DFT results

| Formula | Symmetry | Case | Theory | ²⁷Al nuclear quadrupole coupling constant (NQCC) [MHz] | Local spin population from Voronoi analysis [electrons] |
|---|---|---|---|---|---|
| wurtzite AlN | P63mc | pair made of a Ga-on-Al substitution and interstitial N, charge +1, spin 1, about Cs symmetry, nucleus: Al with 4 N at 1.85 to 1.90 Å, 1.9 Å from the atom with the most spin | r²SCAN on HSE06 geometries | 13.7 | 0.033 |
| α-Al2O3 | R-3c | vanadium (V, which isn't a vacancy) on Al's site, charge 0, spin 1, about C3 symmetry, nucleus: Al with 6 O at 1.84 to 1.98 Å, 3.24 Å from the atom with the most spin, mean of 3 alike | PBEsol on HSE06 geometries | 2.24 | 0.004 |